## wurtzite BeO (P63mc), P on O's site, neutral, 1 unpaired electron
r2SCAN + T-matrix results
remark: not checked against measurements; leaves out scattering by the defect's spin or reorientation; the change in the bonds probably reaches beyond the atoms calculated
lowest resonance frequency of phonon scattering from scattering phase shifts, sharp and broad resonances alike: 5.2 THz

## C (Fd-3m, cubic), Mg at a substitutional site, +1 charge state with 3 unpaired e⁻
PBEsol (partly with r2SCAN force constants) + T-matrix results
remark: not checked against measurements; leaves out scattering by the defect's spin or reorientation; from a small supercell, whose images affect the defect strongly
lowest resonance frequency of phonon scattering from scattering phase shifts, sharp and broad resonances alike: 6.1 THz

## ZnSe, F atom occupying a Se lattice site, defect charge +1, F relaxes away from the ideal site
PBEsol (partly with r2SCAN force constants) + T-matrix results
remark: not checked against measurements; the defect's scattering is probably a little low; a charged defect's resonance can depend on the cell's size; rough, as a distortion around the defect is nearly unstable
lowest resonance frequency of phonon scattering from scattering phase shifts, sharp and broad resonances alike: 3.1 THz

## 4H-SiC, Co atom occupying a C lattice site, 4H structure, cobalt shifted off the quasicubic carbon site to an interstitial-like position next to the vacancy, charge state -1
r2SCAN + T-matrix results
remark: not checked against measurements; the defect's scattering is probably a little low; a charged defect's resonance can depend on the cell's size
lowest resonance frequency of phonon scattering from scattering phase shifts, sharp and broad resonances alike: 5.3 THz

## ZnInGaO4 (R3m, rhombohedral), Sb atom occupying an In lattice site, ordered approximant, net defect charge +2 e
r2SCAN + T-matrix results
remark: not checked against measurements; the defect's scattering is probably a little low; a charged defect's resonance can depend on the cell's size; the real, disordered material conducts heat much less well
lowest resonance frequency of phonon scattering from scattering phase shifts, sharp and broad resonances alike: 2.5 THz

## zinc-blende BN, interstitial C, q = -1, spin S = 1/2
r2SCAN + T-matrix results
remark: not checked against measurements; the defect's scattering is probably a little low; a charged defect's resonance can depend on the cell's size; leaves out scattering by the defect's spin or reorientation
lowest resonance frequency of phonon scattering from scattering phase shifts, sharp and broad resonances alike: 8.2 THz

## rutile SnO2 (P42/mnm), vacancy on O's site, charge +2
HSE06 (partly with r2SCAN force constants) + T-matrix results
remark: not checked against measurements; the defect's scattering is probably a little low; a charged defect's resonance can depend on the cell's size; a lower structure may have been missed; this charge state may not be the stable one
lowest resonance frequency of phonon scattering from scattering phase shifts, sharp and broad resonances alike: 3.5 THz

## MgO, Se atom occupying an O lattice site, charge state q = 0
HSE06 (partly with r2SCAN force constants) + T-matrix results
remark: not checked against measurements
lowest resonance frequency of phonon scattering from scattering phase shifts, sharp and broad resonances alike: 5.1 THz

## GaAs, interstitial H, charge state -1
r2SCAN + T-matrix results
remark: not checked against measurements; the defect's scattering is probably a little low; a charged defect's resonance can depend on the cell's size
lowest resonance frequency of phonon scattering from scattering phase shifts, sharp and broad resonances alike: 1.7 THz

## monoclinic Ga2O3, P atom occupying an O lattice site, three-coordinate oxygen site adjoining two Ga-centered tetrahedra, defect charge -1, phosphorus displaced from the site on relaxation
HSE06 (partly with r2SCAN force constants) + T-matrix results
remark: not checked against measurements; the defect's scattering is probably a little low; a charged defect's resonance can depend on the cell's size
lowest resonance frequency of phonon scattering from scattering phase shifts, sharp and broad resonances alike: 2.7 THz

## alpha-Al2O3 (R-3c), P on O's site, charge -1
PBEsol (partly with r2SCAN force constants) + T-matrix results
remark: not checked against measurements; the defect's scattering is probably a little low; a charged defect's resonance can depend on the cell's size
lowest resonance frequency of phonon scattering from scattering phase shifts, sharp and broad resonances alike: 4.7 THz

## ZnO, P atom occupying an O lattice site, electrically neutral, paramagnetic with 1 unpaired e⁻
r2SCAN + T-matrix results
remark: not checked against measurements; leaves out scattering by the defect's spin or reorientation; the change in the bonds probably reaches beyond the atoms calculated
lowest resonance frequency of phonon scattering from scattering phase shifts, sharp and broad resonances alike: 2.3 THz